amorphous InGaZnO4, O atom (bonded to 2 In, 1 Ga and 1 Zn; to 2 In and 1 Ga without the defect; 3.44 Å from the defect) at an O vacancy (charge 0; the missing O was bonded to 3 In and 1 Ga; nearest metals In at 1.5 Å, In at 2.1 Å, Ga at 2.5 Å, In at 2.8 Å and Ga at 3.5 Å)
functional: HSE06 on r²SCAN geometries
remark: such values missed their lab check; a learned potential made the glass
C_Q (e²qQ/h) of ¹⁷O: 3.15 MHz